Computed values

Na2Mg2O3 (P21/c) | r²SCAN shifted to the HSE06 gap | direct-transition absorption onset at α = 1 × 10⁴ cm⁻¹ 4.44 eV | calculated onset–gap separation (E_onset − E_gap) 0.23 eV | direct-transition absorption onset at α = 10 × 10⁴ cm⁻¹ 5.06 eV | α at 589 nm (direct transitions only) 0.00 per μm | ideal solar cell efficiency for a 0.5 μm thick absorber with direct absorption only 0.0 %
MnGe2Cl6 (C2/m) | r²SCAN+U+rVV10 shifted to the HSE06 gap | direct-transition absorption onset at α = 1 × 10⁴ cm⁻¹ 3.98 eV | calculated onset–gap separation (E_onset − E_gap) 0.12 eV | direct-transition absorption onset at α = 10 × 10⁴ cm⁻¹ 4.63 eV | α at 589 nm (direct transitions only) 0.00 per μm | ideal solar cell efficiency for a 0.5 μm thick absorber with direct absorption only 0.0 %